Formula & System & Theory & Remark & Removal energy (at the easiest site found, with any ligands taken from the surface) [eV] \\
\hline
H-covered Ru(0001) at a coverage of 11.9 H atoms/nm², starting from the clean surface & removal of one surface atom as Ru(g), periodic surface cell, 0.76 nm² in area & r2SCAN+rVV10 & not checked against measurements; an upper bound & 8.39 \\
initially bare Si0.5Ge0.5(100), with buckled dimers (p(2×2)), after adsorbing 13.1 Br per nm² & removal of one surface atom as SiBr4(g), periodic surface cell, 1.23 nm² in area & rev-vdW-DF2//r2SCAN+rVV10 & not checked against measurements; a rebuilt layer, which a real surface needn't reach; an upper bound; one random arrangement of the alloy & 0.70 \\
H-terminated Si(100)-(2×1), one H per dimer atom, after substituting Cl for 6.8 H per nm² & removal of one surface atom as SiCl4(g), periodic surface cell, 1.18 nm² in area & rev-vdW-DF2//r2SCAN+rVV10 & not checked against measurements; an upper bound & 5.40 \\
clean InP(110) surface after uptake of 12.2 H atoms/nm² & removal of one surface atom as InH3(g), periodic surface cell, 1.47 nm² in area & rev-vdW-DF2//r2SCAN+rVV10 & not checked against measurements; a rebuilt layer, which a real surface needn't reach; an upper bound & 2.77 \\